| formula | space group | system | functional | computed minimum vertical band gap [eV] |
|---|---|---|---|---|
| MgSc2SeSTe2 | P1, No. 1 | on the lattice of MgIn2SeSTe2 | HLE17 | 1.900 |